Simulation summary

With r2SCAN with half a core hole, we obtain for an O atom (of a hydroxyl; neighbours Ga at 1.87 Å (which has 4 O), Zn at 2.00 Å (4 O); H at 0.989 Å; 0.99 Å from the defect) at interstitial H (charge +1; as a hydroxyl; nearest metals Ga at 2.3 Å, Zn at 2.4 Å, Zn at 2.5 Å, Ga at 2.6 Å and Zn at 3.2 Å) in InGaZnO4 quenched into the amorphous state at 3 K ps⁻¹ (broadened by 1 eV, energy scale aligned to the experimental peak of ZnO) (remark: not checked against measurements; a learned potential made the glass) an O K-edge absorption cross section at the 1st of 3 peaks of 1.03 Mb, an absolute height of the 2nd of 3 peaks in the oxygen K-edge absorption spectrum of 1.40 Mb and a maximum cross-section of the 3rd of 3 peaks in the O K-edge absorption spectrum of 0.52 Mb.